## Ta2AlC in P6_3/mmc, B trapped at a vacancy of C, nearest neighbors of B: 6 Ta
r2SCAN+rVV10 on rescaled r2SCAN geometries results
remark: not checked against measurements; the lowest interstitial has a host atom off its site, which may take a high barrier to reach; in the undisturbed crystal it would dissolve less, bind to vacancies more strongly and perhaps move faster
binding energy of interstitial B to the vacancy (positive if they attract, without zero-point energy): 3.05 eV
binding energy of interstitial B to the vacancy (positive if they attract, with zero-point energy from r2SCAN): 3.04 eV

## V2AlC (vanadium aluminum carbide) in P6_3/mmc, B trapped at a vacancy of C, nearest neighbors of B: 6 V
PBEsol on rescaled r2SCAN geometries results
remark: not checked against measurements
binding energy of interstitial B to the vacancy (positive if they attract, without zero-point energy): 3.64 eV
binding energy of interstitial B to the vacancy (positive if they attract, with zero-point energy from r2SCAN): 3.60 eV

## TiSi2 in Cmcm, B trapped at a vacancy of Si, the lowest of the inequivalent Si sites, B next to 2 Si and 6 Ti
RPBE on rescaled r2SCAN geometries results
remark: not checked against measurements
binding energy of interstitial B to the vacancy (positive if they attract, without zero-point energy): 2.47 eV
binding energy of interstitial B to the vacancy (positive if they attract, with zero-point energy from r2SCAN): 2.52 eV

## W (tungsten) in Pm-3n, B trapped at a vacancy, most stable of the nonequivalent W vacancy sites, B neighboring 8 W
r2SCAN+rVV10 on rescaled r2SCAN geometries results
remark: not checked against measurements
binding energy of interstitial B to the vacancy (positive if they attract, without zero-point energy): 3.29 eV
binding energy of interstitial B to the vacancy (positive if they attract, with zero-point energy from r2SCAN): 3.35 eV